{"formula": "Si₃N₄(0001) (β-silicon nitride structure)–Cu₃Au(111) interface", "xc": "r²SCAN+rVV10", "metal–substrate distance [Å]": 1.86}
{"formula": "Ta₂C(011̄1) (anti-CdI2 structure)–Ga(010) interface", "xc": "r²SCAN+rVV10", "metal–substrate distance [Å]": 1.95}
{"formula": "LaInO₃(100) (orthorhombic perovskite structure)–V(110) interface", "xc": "r²SCAN+rVV10", "metal–substrate distance [Å]": 1.31}
{"formula": "AlF₃(101̄0) (rhombohedral trifluoride structure)–Cu₃Au(111) interface", "xc": "r²SCAN+rVV10", "metal–substrate distance [Å]": 2.42}
{"formula": "WSi₂(001) (molybdenum disilicide structure)–Co(0001) interface", "xc": "r²SCAN+rVV10", "metal–substrate distance [Å]": 1.82}
{"formula": "AlN(101̄0) (wurtzite structure)–Ca(111) interface", "xc": "r²SCAN+rVV10", "metal–substrate distance [Å]": 2.02}
{"formula": "Rh(111) on Sr-ended SrSnO3(010) (orthorhombic perovskite structure)", "xc": "r²SCAN+rVV10", "metal–substrate distance [Å]": 2.35}
{"formula": "CuAu(101) on ZrO2(210) (polar orthorhombic hafnia structure)", "xc": "r²SCAN+rVV10", "metal–substrate distance [Å]": 1.99}
{"formula": "Pt(111) on GeO2(101) (rutile structure)", "xc": "r²SCAN+rVV10", "metal–substrate distance [Å]": 1.88}
{"formula": "Nb₂O₅(100) (B-type pentoxide structure)–Au(001) interface", "xc": "r²SCAN+rVV10", "metal–substrate distance [Å]": 2.39}
{"formula": "Al-terminated V₂AlC(0001) (211 MAX structure)–Au(111) interface", "xc": "r²SCAN+rVV10", "metal–substrate distance [Å]": 2.21}
{"formula": "Si₃N₄(101̄0) (β-silicon nitride structure)–Ag(111) interface", "xc": "r²SCAN+rVV10", "metal–substrate distance [Å]": 2.08}
{"formula": "Bi(0001) on AlF3(10−10) (rhombohedral trifluoride structure)", "xc": "r²SCAN+rVV10", "metal–substrate distance [Å]": 2.53}
{"formula": "Hf(0001) on YF3(010) (β-YF3 structure)", "xc": "r²SCAN+rVV10", "metal–substrate distance [Å]": 1.33}
{"formula": "C(111) (diamond structure)–CuPd(110) interface", "xc": "r²SCAN+rVV10", "metal–substrate distance [Å]": 2.11}
{"formula": "KBr(001) (rock salt structure)–Ni(001) interface", "xc": "r²SCAN+rVV10", "metal–substrate distance [Å]": 2.58}
{"formula": "YPO₄(100) (zircon structure)–Cr(110) interface", "xc": "r²SCAN+rVV10", "metal–substrate distance [Å]": 1.78}
{"formula": "TaN-terminated Ta₂N(1̄21̄1) (ε-Fe2N structure)–Pt(111) interface", "xc": "r²SCAN+rVV10", "metal–substrate distance [Å]": 2.17}
{"formula": "LaAlO₃(101̄4) (rhombohedral perovskite structure)–Ag(111) interface", "xc": "r²SCAN+rVV10", "metal–substrate distance [Å]": 2.22}
{"formula": "AlF₃(101̄0) (rhombohedral trifluoride structure)–Co(0001) interface", "xc": "r²SCAN+rVV10", "metal–substrate distance [Å]": 2.40}
{"formula": "Li-terminated LiAlO₂(101) (γ-LiAlO2 structure)–Al(001) interface", "xc": "r²SCAN+rVV10", "metal–substrate distance [Å]": 1.60}
{"formula": "Na(110) on Mo2N(100) (anti-anatase structure)", "xc": "r²SCAN+rVV10", "metal–substrate distance [Å]": 2.54}
{"formula": "LiTaO₃(112̄0) (lithium niobate structure)–Cr(110) interface", "xc": "r²SCAN+rVV10", "metal–substrate distance [Å]": 1.36}
{"formula": "SrF₂(111) (fluorite structure)–Nb(110) interface", "xc": "r²SCAN+rVV10", "metal–substrate distance [Å]": 2.37}